Calculated properties

* m-ZrO2 (011) slab in vacuum (P21/c, 7 cation layers), clean slab: one-shot HSE06 on r2SCAN+rVV10 orbitals and geometries (remark: this method missed its lab check; the k-mesh can miss a band edge) ionisation energy (from the bulk band edge, face with the higher vacuum level) 7.41 eV, ionisation energy (from the bulk band edge, face with the lower vacuum level) 7.02 eV
* m-HfO2 (100) slab in vacuum (P21/c, 6 cation layers), 2 O replaced by 2 F apiece on each surface per 27 Å² cell: HSE06 on r2SCAN+rVV10 geometries (remark: not checked against measurements; the k-mesh can miss a band edge) ionisation energy (mean of both faces) 7.98 eV, electron affinity (mean of both faces) 2.37 eV, calculated band gap (counting any surface states) 5.61 eV
* m-Hf0.5Zr0.5O2 (100) slab in vacuum (P21/c, 6 cation layers), Hf and Zr ordered on alternate planes, bare slab biaxially strained by -3%: HSE06 on r2SCAN+rVV10 geometries (remark: not checked against measurements; the k-mesh can miss a band edge) ionisation energy (mean of both faces) 8.28 eV, electron affinity (mean of both faces) 2.87 eV, calculated band gap (counting any surface states) 5.41 eV